Calculations on dissociative electron attachment to gas-phase SiF2(NH2)2 yielding SiF(NH2)2⁻ + F with B2GP-PLYP-D3(BJ)//ωB97X-D3(BJ) (remark: not checked against measurements) yield a thermochemical reaction threshold ΔE(0 K) of 5.98 eV.